First-principles data

Compound & Space group & Case & Functional & Remark & Result \\
\hline
Dy$_3$CrO$_6$(21$\bar{3}$4) slab & #148 & - & DFT-r2SCAN & 4f levels left out & χ (semilocal DFT) 1.18 eV; IE (semilocal DFT) 4.08 eV \\
LaAgTe$_2$ & #10 & - & r²SCAN+rVV10 & - & mean atomic volume 33.4 A^3/atom \\
TiRh3Zn2 & P-3m1 & (11-20) surface & r²SCAN+rVV10 & - & WF 4.73 eV \\
Al$_5$Sb$_3$Te$_3$ & #25 & - & r²SCANh & - & net magnetic moment μ 0.00 Bohr magnetons per atom \\
LaIr$_7$(111) slab & #225 & slab: large & DFT-r2SCAN & - & r2SCAN-calculated adsorption energy E$_{ads}$ for H$_2$O -0.75 eV; r2SCAN-calculated adsorption energy E$_{ads}$ for NH$_3$ -1.23 eV; E$_{ads}$(H$_2$O) − E$_{ads}$(NH$_3$) (r2SCAN) 0.48 eV \\
MgCuAs(410) slab & #62 & - & RPBE & on (410), next to Cu & dissociative adsorption barrier of gas-phase H$_2$ (RPBE) 1.04 eV; H$_2$ dissociation TS energy (RPBE) 1.04 eV \\
PbHgO$_2$ & #166 & - & vdW-DF-cx & - & E$_{form}$ -0.71 eV per atom \\
Hf$_2$AlC MAX phase & #194 & - & DFT-r2SCAN & - & shear elastic modulus 114 GPa; elastic modulus 272 GPa \\
TeF4 & P212121 & - & DD-r²SCANH with spin-orbit coupling & - & lowest direct band-to-band transition energy minus band gap in DD-r2SCANH 0.02 eV \\
SrCa2Ag & Cmcm & neutral Sr vacancy & DFT-r2SCAN & - & change in net spin moment caused by a single vacancy -3.07 μ_B \\
Zr$_4$Zn$_2$N(211) slab & #227 & - & r²SCAN+rVV10 & - & specific surface energy 2.18 J/m² \\
OsGe & #198 & - & DFT-r2SCAN & - & crystal density 14.81 g cm⁻³; formation energy ΔE$_{cp}$ relative to the most competing phases 170 meV/atom; cohesive energy 5.88 eV per atom \\
ZrRhSb(331) slab & #216 & - & DFT-r2SCAN & may be polar & specific surface energy 1.88 J/m² \\
HfMo & #221 & - & r²SCAN+rVV10 & - & crystal density 12.69 g cm⁻³; cohesive energy 6.29 eV per atom; density of states at the Fermi energy 1.799 per eV per atom \\
DyBi2O4Cl & P4/mmm & (001) surface & DFT-r2SCAN & 4f levels left out & ionization potential (IP) 6.89 eV \\
Ca$_3$C$_3$Cl$_2$ & #63 & - & r²SCAN+rVV10 & - & shear elastic modulus 28 GPa; elastic modulus 73 GPa \\
ZnMn4S8 & R-3m & - & DFT-r2SCAN & - & lowest antisite pair formation energy -0.03 eV \\
ScV$_2$Al$_{20}$ & #227 & - & DFT-r2SCAN & - & average vacancy-set energy 0.60 eV \\
K$_4$Fe$_4$(PO$_4$)$_5$ & #9 & - & r²SCAN+U & - & net magnetic moment μ 0.00 Bohr magnetons per atom \\
Co4OsAl & C2/m & - & DFT-r2SCAN & - & largest atomic magnetic moment 1.82 μ_B; J$_s$ 1.26 T; magnitude of the spin polarization at the Fermi level 39 %; FM stabilisation energy against the most favourable competing order 68 meV per magnetic atom \\
double perovskite NaLa$_2$TaO$_6$ & - & - & DFT-HSE06 & - & calculated lowest direct bandgap 5.85 eV \\
SiAs$_4$Se$_8$ & #5 & - & HSE06+D3 & - & E$_{form}$ -0.14 eV per atom \\
Bi2Si2O7 & C2/m & interstitial C & r²SCAN, against HSE06's band edges & - & donor ionization energy 1.26 eV; min(E$_T$ − E$_V$, E$_C$ − E$_T$) for the deepest defect level 1.72 eV \\
Nb$_{12}$AlSn$_3$ & #47 & - & DFT-r2SCAN & - & crystal density 8.47 g cm⁻³; formation energy ΔE$_{cp}$ relative to the most competing phases 11 meV/atom; cohesive energy 5.86 eV per atom; density of states at the Fermi energy 1.43 per eV per atom \\
Sb2F7 & P21/m & - & r²SCAN+rVV10 & - & E$_{form}$ -2.52 eV per atom \\
Sr3Fe2O5 & Immm & - & r²SCAN+rVV10 & - & crystal density 5.29 g cm⁻³; formation energy ΔE$_{cp}$ relative to the most competing phases 51 meV/atom; cohesive energy 5.44 eV per atom \\
BaCd$_{11}$ & #141 & - & DFT-r2SCAN & - & E$_{form}$ -0.20 eV per atom \\
Th$_4$Si$_3$S(100) slab & #139 & - & DFT-r2SCAN & on (100), N next to Th, H to Si and Th & ΔE‡_diss(NH$_3$*, r²SCAN) 1.04 eV; r2SCAN activation energy for NH$_3$ dissociation from the gas phase 0.01 eV; energy of dissociatively adsorbed NH$_3$ with adjacent fragments, using the r²SCAN functional -0.78 eV; transition-state (TS) energy for NH$_3$ splitting at the r2SCAN level 0.005 eV \\
MgZr3Zn4 & Im-3m & - & DFT-r2SCAN & - & crystal density 6.38 g cm⁻³; formation energy ΔE$_{cp}$ relative to the most competing phases 63 meV/atom; cohesive energy 3.32 eV per atom; density of states at the Fermi energy 0.81 per eV per atom \\
columbite TiO$_2$ & - & ion: H, by: interstitial, directions: 1 & HSE06 (on a learned potential's structures, which DFT didn't relax again where its forces were small, with any size correction from that potential's own relaxations, and in HSE06's lattice) & - & HSE06 diffusion barrier for interstitial hydrogen along the most favourable path 1.005 eV \\
La$_3$TiBi$_5$ & #193 & - & r²SCAN+rVV10 & - & crystal density 9.43 g cm⁻³; formation energy ΔE$_{cp}$ relative to the most competing phases -19 meV/atom; cohesive energy 4.34 eV per atom; density of states at the Fermi energy 0.33 per eV per atom \\
TaBO$_4$ & #141 & - & DFT-HSE06 & - & calculated lowest direct bandgap 5.29 eV; calculated E$_g$ (with SOC) 5.25 eV \\